DFT results

Mn3In2Sb3O14 in C2/m by r²SCAN+U → energy above hull 40 meV/atom, density 6.31 g/cm³, formation energy with spin-orbit coupling -1.829 eV/atom
LaAu4Ge in Cmcm by r²SCAN → states at the Fermi level per eV per atom of its element (La 5d) 0.44, states at the Fermi level per eV per atom of its element (La 4f) 0.079, states at the Fermi level per eV per atom of its element (Au 5d) 0.077, states at the Fermi level per eV per atom of its element (Ge 4s) 0.049, states at the Fermi level per eV per atom of its element (Ge 4p) 0.41
Ba2Mg4Ge3Bi in P-4m2 by r²SCAN → plasma frequency 4.32 eV, rms Fermi velocity 10.8 ×10⁵ m/s, resistivity times mean free path 33.6 ×10⁻¹⁶ Ω m², lowest plasma frequency 0.31 eV, highest plasma frequency 5.29 eV, resistivity times mean free path along best axis 22.5 ×10⁻¹⁶ Ω m²
Ti2CoGa3 in P6_3/mmc by r²SCAN → mean Bader basin volume (Ti) 11.9 Å³, mean Bader basin volume (Co) 14.7 Å³, mean Bader basin volume (Ga) 15.9 Å³
Ag2ICl6 in C2/c by r²SCAN+rVV10 → states at the Fermi level 0.36 per eV per atom
Zn3ScGaO6 in R3m by r²SCAN → gap slope with pressure 17.0 meV/GPa, calculated gap slope with log volume -2.91 eV, calculated least direct gap slope with log volume -2.92 eV, hydrostatic bulk modulus 171 GPa
Hf2MoPt in Fm-3m by r²SCAN → states at Fermi level with spin-orbit coupling 0.31 per eV per atom
Heusler Co2TiSn in Fm-3m by r²SCAN → wavelength (dip in reflectance) 400 nm, reflectance (dip in reflectance) 51 %